Calculated properties

compound  system  theory  remark  result
a free-standing (110) film of 4 cation layers cut from α-PbO2-type (Pbcn) TiO2  indexed on a 4.5 × 5.5 × 4.9 Å cell, with 2 H2O taken up on each face per 35 Å² cell  r²SCAN+rVV10  not checked against measurements  average metal–oxygen bond distance for surface O bonded to 3 cations 1.97 angstrom; Bader partial charge averaged over surface oxygen atoms bridging 3 cations -1.18 e; average M–OH bond length for surface OH coordinated to 1 cation 1.84 angstrom; average Bader charge on surface OH species coordinated to 1 metal atom -0.53 e; average bond length of surface OH bridging 2 metal atoms 2.04 angstrom; ⟨q_Bader⟩ of μ_2-OH at the surface -0.62 e
freestanding (111)-oriented cubic fluorite CeO₂ (Fm-3m) film 5 cation layers thick  with 2 × (O added as a peroxide) on each face per 51 Å² cell  r²SCAN+rVV10  not checked against measurements  average metal–oxygen bond distance for surface O bonded to 3 cations 2.28 angstrom; Bader partial charge averaged over surface oxygen atoms bridging 3 cations -1.15 e; average metal–oxygen bond distance for surface O bonded to 4 cations 2.35 angstrom; Bader partial charge averaged over surface oxygen atoms bridging 4 cations -1.19 e; ⟨d⟩ of peroxide O bound to 2 cations, surface 2.45 angstrom; average Bader charge of peroxo O coordinated by 2 cations at the surface -0.52 e